Simulation summary

We ran r2SCAN+rVV10 on the polar o-phase of HfO₂ (Pca2₁) ((101) film at +1% biaxial strain) and found that its mean Bader charge on Hf atoms is 2.74 e and its mean Bader charge on O atoms is -1.37 e.